Calculated properties

compound & case & method & remark & binding energy of the Cu 2p3/2 photoemission line (zero at the Fermi level, calibrated using one measured line) [eV] & Cu 2p3/2 core-level shift with respect to the substrate line [eV] & Cu 2p3/2 XPS shift due to initial-state effects, measured from the substrate's own peak [eV] & relaxation contribution to the Cu 2p3/2 chemical shift with respect to the substrate peak [eV] \\
\hline
pristine copper (111) substrate & surface Cu atom (bonded to H and 9 Cu, and to Si of the adsorbate; 0.1 Å above the adsorbate-free surface's top heavy atom; one of 2 alike) beside intact adsorbed (di-sec-butylamino)silane, 1.14 nm⁻² coverage & r²SCAN ΔSCF on r²SCAN+rVV10 geometries & its lab check passed, but had no case like this & 933.32 & 0.51 & 0.71 & -0.20 \\